{"compound": "RuTi intermetallic", "space_group": "Pm-3m, no. 221", "system": "Ta_Ru, Δμi ≤ 0 and vacancy E_f ≥ 0 as the only bounds on the rich limits, no limits from other compounds", "method": "r2SCAN meta-GGA", "remark": "not checked against measurements", "solution energy of Ta under Ru-rich conditions, relative to bulk Ta [eV]": 2.20, "solution energy of Ta under Ti-rich conditions, relative to bulk Ta [eV]": 0.51}
{"compound": "α-quartz O2Si", "system": "B_i, total spin moment of 1 μB in the +2 charge state and 0 μB in the +1 charge state, with a metastable structure in the +2 charge state", "method": "DD-r²SCAN", "remark": "one charge is never the lowest (negative U); such values missed their lab check", "lattice relaxation energy in charge state +2, starting from the relaxed structure of charge state +1 [eV]": 2.10, "S (q = +2, from the q = +1 geometry)": 63, "ħΩ (charge +2, +2/+1 configuration coordinate) [meV]": 29, "lattice relaxation energy in charge state +1, starting from the relaxed structure of charge state +2 [eV]": 2.59, "S (q = +1, from the q = +2 geometry)": 61, "ħΩ (charge +1, +2/+1 configuration coordinate) [meV]": 39}
{"compound": "monoclinic O2Zr", "space_group": "P21/c, no. 14", "system": "Ca_Zr-C_O associate, charge state -1, 3-fold coordinated O site, C1 symmetry", "method": "PBEsol at r²SCAN's lattice", "length of the defect's C-O bond [Å]": 1.418}
{"compound": "H-terminated Si(001)-(2×1) under −1.5% in-plane strain", "system": "neutral Te atom on Si's site, 2.29 nm² simulation cell", "method": "r²SCAN+rVV10", "mean host–Te bond length for substitutional Te in the ninth atomic layer [Å]": 2.65, "mean Te–host bond length in the top atomic layer, without that site's H [Å]": 2.63}
{"compound": "tetragonal SrTiO3", "space_group": "I4/mcm", "system": "Os on Ti's site, charge +1, spin 3/2, about C1 symmetry, nucleus: Ti with 6 O at 1.87 to 2.04 Å, 3.93 Å from the atom with the most spin, mean of 3 alike", "method": "HSE06 hybrid DFT", "remark": "some of the distortion may be the host's own", "∫(ρ↑ − ρ↓) dV over the atom's Voronoi cell [electrons]": 0.009, "integrated p spin density inside the atomic PAW sphere [electrons]": -0.001, "integrated d spin density inside the atomic PAW sphere [electrons]": 0.008}
{"compound": "Cu(100) (clean surface)", "system": "ordered monolayer of the thiol C6HF5S (R-SH → RS* + ½ H2, R = pentafluorophenyl)", "method": "rev-vdW-DF2", "remark": "this kind of calculation missed its lab check; without the metal adatoms that real thiolates bind", "molecular areal density of lowest energy per molecule (candidates 2.63, 3.16 and 3.94) [molecules/nm²]": 3.94}
{"compound": "sandwich of non-crystalline SiO2 between molybdenum (110) slabs enriched in oxygen by 1.8 atoms per nm²", "system": "Si atom (bonded to 4 O at 1.57 to 1.67 Å; 3.0 Å from the defect's centre; 4.5 Å into the amorphous SiO2 from the electrode's outer plane) at Mg on Si's site (3.2 Å into the amorphous SiO2 from the electrode's outer plane) in a stack", "method": "r²SCAN ΔSCF", "remark": "atoms' shifts narrowly missed their lab check; one small model of the interface; the stack has a lower, rebuilt form; includes a wider rearrangement of the stack; the shift's zero is unsure by a few tenths of an eV; the frozen core made Si's shifts 12% too large in test molecules", "Si 2p CLS vs. the mean BE 3–5.5 Å from the metal in defect-free a-SiO2 [eV]": -0.54}
{"compound": "short-circuited TaN(111)/Pca2_1-Hf0.5Zr0.5O2(001)/TaN(111) heterostructure with each electrode terminated by its Ta plane", "system": "8 cation planes thick, ordered alloy, rock-salt TaN strained to fit the film, abrupt single-domain model, polarization counted from cubic fluorite, with 1 O added for each outermost cation at its top interface, polarized toward the top interface", "method": "LDA on r²SCAN+rVV10 geometries", "remark": "not checked against measurements; an electrode reconstructed; an electrode reconstructed in the reference capacitor; includes any change in the interface's reconstruction", "formation energy of the O-rich interface from the stoichiometric one, referenced to O2 at 0 K without correction [eV per O added]": -5.01}
{"compound": "bixbyite In2O3", "space_group": "Ia-3", "system": "Al on In's site next to N on O's site, charge +2, spin 1/2, on the In site with 6 O at a mean 2.19 Å, about C1 symmetry, nucleus: O with 1 Al at 1.96 Å and 3 In at 2.17 to 2.22 Å, 2.82 Å from the atom with the most spin", "method": "DD-PBE0 on HSE06 geometries", "isotropic hyperfine interaction with the oxygen-17 nucleus [MHz]": -9.51, "uniaxial hyperfine constant b of the oxygen-17 nucleus (A∥ = a + 2b) [MHz]": -3.72, "¹⁷O CQ [MHz]": -1.26, "∫(ρ↑ − ρ↓) dV over the atom's Voronoi cell [electrons]": 0.022}
{"compound": "monoclinic Ga2O3", "system": "O_i-Hf_Ga associate, minimum-energy configuration at every charge state", "method": "r2SCAN meta-GGA", "remark": "the pair may not be bound; not checked against measurements", "transition level ε(+2/+1) measured from the VBM [eV]": 0.02, "dε(+2/+1)/dP, referenced to the VBM [meV/GPa]": -3, "pressure coefficient of the energy separation from the (+2/+1) level up to the CBM [meV/GPa]": 48}
{"compound": "C on O's site with added H near the interface of amorphous Al2O3 on amorphous InGaZnO4", "system": "1.2 Å into the amorphous InGaZnO4 from interface 1", "method": "TASK", "remark": "one site in one model; a metastable level in HSE06; includes a wider rearrangement of the stack; the same calculation in HSE06 missed its lab check", "Et − Ev (+4/+3), a-InGaZnO4 [eV]": 1.14}
{"compound": "an α-In2Se3-type monolayer of GaInS2Se (S-Ga-Se-In-S from the bottom)", "system": "the polar form is the one with its fourfold metal below, in a form with sixfold metals and the middle anion centred (AbCaB), on its own relaxed lattice", "method": "r²SCAN+rVV10", "remark": "not checked against measurements", "ΔE relative to the polar phase [meV per 5-atom cell]": 323.30}
{"compound": "amorphous In-Ga-Zn oxide (In:Ga:Zn = 3:1:1)", "system": "In atom (bonded to 5 O; to 6 O without the defect; 2.43 Å from the defect) at an O vacancy (charge 0; the missing O was bonded to 3 In and 1 Zn; nearest metals In at 1.8 Å, In at 2.1 Å, Zn at 2.4 Å, In at 2.4 Å and Ga at 2.9 Å)", "method": "LAK on r²SCAN geometries", "remark": "such values missed their lab check, which had only other elements; a learned potential made the glass", "nuclear quadrupole interaction constant C_Q(¹¹⁵In) [MHz]": -238}
{"compound": "c-BN", "system": "Be_B-Be_B associate, charge -1, spin 1/2, about C2v symmetry, nucleus: B with 4 N at 1.55 to 1.58 Å, 3.96 Å from the atom with the most spin, mean of 2 alike", "method": "r²SCAN on HSE06 geometries", "¹¹B nuclear quadrupole coupling eQV_zz/h [MHz]": -0.32, "∫(ρ↑ − ρ↓) dV over the atom's Voronoi cell [electrons]": 0.005}
{"compound": "decomposition of chemisorbed or physisorbed Si2H6 to surface-bound SiH3SiH2 and H on Si/Ti-terminated Ti5Si3(0001)", "method": "harmonic transition-state theory on rev-vdW-DF2", "remark": "this method missed its lab check on barriers; the program warned about an electronic state; the barrier may be too low, as DFT didn't follow the whole path; it probably has a faster way to split", "log10(kf/s⁻¹) at 200 °C": 10.4, "log10(kf/s⁻¹) at 300 °C": 10.9, "log10(kf/s⁻¹) at 400 °C": 11.2, "log10(k_rev/s⁻¹) at 300 °C, per site at unit coverages": -0.6, "log10 of the reactive uptake coefficient per gas-surface collision at T = 300 °C": 0.0}
{"compound": "baddeleyite-type HfO2", "system": "H_i-Ti_Hf associate, total spin moment of 1 μB in the -2 charge state and 2 μB in the -3 charge state", "method": "HSE06 hybrid DFT", "remark": "the pair isn't bound at some charges", "mass-weighted displacement ΔQ between charge states -2 and -3 [amu^½ Å]": 1.63, "maximum displacement of any atom between the q = -2 and q = -3 geometries [Å]": 0.15}
{"compound": "amorphous gallium-zinc oxide (1:1 Ga:Zn)", "system": "O atom (bonded to 2 Ga and 2 Zn; 3.46 Å from the defect) at an O vacancy holding one H (charge -1; as H on metal; the missing O was bonded to 2 Ga and 2 Zn; nearest metals Ga at 1.7 Å, Zn at 2.1 Å, Ga at 2.3 Å, Zn at 2.4 Å and Zn at 2.8 Å)", "method": "r2SCAN meta-GGA", "remark": "such values missed their lab check; a learned potential made the glass; it may ionize in a larger cell; metals trap two of the electrons", "NQCC C_Q for ¹⁷O [MHz]": -3.10, "EFG tensor asymmetry": 0.35}
{"compound": "clean c-TaN(100) with a distorted structure", "system": "surface Ta atom (bonded to 5 N, and to N of the adsorbate; 0.5 Å below the adsorbate-free surface's top heavy atom; one of 2 alike) beside intact adsorbed Ta(NMe2)5, coverage 0.65 × 10¹⁴ cm⁻²", "method": "r²SCAN ΔSCF on r²SCAN+rVV10 geometries", "remark": "its lab check passed, but had no case like this; the thin slab distorts; the surface is metastable, as it has a lower form; partly dissociated, with a bond stretched by over 18%; the slab is probably too thin, so it may be 0.4 eV off", "Ta 4f7/2 BE shift from the substrate signal [eV]": -0.16, "initial-state component of the Ta 4f7/2 binding energy shift with respect to the substrate line [eV]": -0.24, "relaxation contribution to the Ta 4f7/2 chemical shift with respect to the substrate peak [eV]": 0.08}
{"compound": "gas-phase dissociative ionization e⁻ + Nb(O)Et3 → NbEt3⁺ + O + 2 e⁻", "method": "PBE0-D3(BJ)//ωB97X-D3(BJ)", "remark": "not checked against measurements", "reaction threshold energy from thermochemistry at 0 K [eV]": 13.02}
{"compound": "HCOOH adsorbed on Ru(10-15) precovered with 5.9 C2H5 per nm²", "system": "1.35 nm² cell", "method": "optB88-vdW//rev-vdW-DF2", "remark": "the same calculation in rev-vdW-DF2 missed its lab check on clean surfaces; the layer rearranges into a higher form than its reference, and a lower one may exist; an adsorbed state may be short-lived; the layer has a lower arrangement that the search missed; the search may have missed a lower arrangement of the layer", "ΔE_ads relative to the clean surface (positive = weaker adsorption) [eV]": 0.81}
{"compound": "AlP (F-43m) with Se on 6.25% of the P sites (1.5×10²¹ cm⁻³)", "system": "periodic array of neutral dopants, at the undoped r2SCAN lattice, no spin-orbit coupling", "method": "HSE06 on r²SCAN geometries", "remark": "not checked against measurements", "free-electron density normalized to the dopant density (n/N_dop)": 1, "calculated bandgap of the undoped material [eV]": 2.284}
{"compound": "a free-standing (100) film of 8 cation layers cut from tetragonal (P42/nmc) Hf0.5Zr0.5O2", "system": "indexed on a 3.6 × 3.6 × 5.2 Å cell, Hf and Zr in alternate planes, with 3 × (O replaced by NH) on each face per 37 Å² cell", "method": "r²SCAN+rVV10", "remark": "not checked against measurements; the bare film is only metastable; it may have no barrier to the lower form; only metastable", "energy of reaction of the bare film with NH3 to release H2O, per O replaced by NH (exothermic if negative) [eV]": 0.881}
{"compound": "amorphous In-Ga oxide (In:Ga = 3:1)", "system": "O atom (of a hydroxyl; neighbours Ga at 2.00 Å (which has 6 O), In at 2.14 Å (6 O); H at 0.979 Å; 0.98 Å from the defect) at interstitial H (charge +1; as a hydroxyl; nearest metals Ga at 2.5 Å, In at 2.5 Å, Ga at 2.7 Å, In at 2.7 Å and Ga at 3.0 Å), 1 eV broadening, energy scale calibrated to ZnO's measured peak", "method": "r²SCAN with a full core hole", "remark": "such values missed their lab check; a learned potential made the glass; includes a lasting rearrangement of the glass", "photon energy at which the O K-edge absorption cross section first reaches 0.25 Mb [eV]": 533.04, "O K-edge XAS centroid (528–548 eV) [eV]": 539.21, "energy position of peak 1 of 2 in the O K-edge X-ray absorption near-edge structure [eV]": 537.6, "hν at the 2nd of 2 O K-edge absorption maxima [eV]": 540.1}
{"compound": "solid FePb2(hfac)6", "system": "molecular crystal, P-1 symmetry, 1 formula unit per primitive cell, ordered stand-in for a disordered structure", "method": "r²SCAN+rVV10//rev-vdW-DF2", "remark": "the same calculation in rev-vdW-DF2 missed its lab check on differences between like compounds", "electronic sublimation energy (no vibrational corrections) [kJ mol⁻¹]": 254.2, "Δ_subH at 298 K [kJ mol⁻¹]": 248.8}